Q: What does r²SCAN give for Sn3Rh2(0001) in P63/mmc, no. 194?
A: The surface formation energy is 0.78 J/m².

Task: estimate the r2SCAN+rVV10 result for In3Zr5Si(0001) in P63/mcm, no. 193.
Answer: surface formation energy 1.91 J/m²

Task: estimate the r2SCAN+rVV10 result for SnAg2Se3(001) in Cc, no. 9 (remark: may be polar).
Answer: surface formation energy 0.51 J/m²

Q: What does r²SCAN give for ordered Hf0.25Zr0.75(40-41) in P6/mmm, no. 191?
A: The surface formation energy is 1.92 J/m².

Task: estimate the r²SCAN result for the (110) surface of LaSi2P6 in Cmc21 (remark: may be polar).
Answer: surface formation energy 0.91 J/m²

Task: estimate the r²SCAN result for NbRbSBr4(211) in P4/n, no. 85.
Answer: surface formation energy 0.06 J/m²

Q: What does r²SCAN give for spinel cadmium gallate(100) in Fd-3m, no. 227 (remark: may be polar)?
A: The surface formation energy is 1.61 J/m².

Task: estimate the r²SCAN result for Pd7Fe5(113) in P4/mmm, no. 123.
Answer: surface formation energy 1.69 J/m²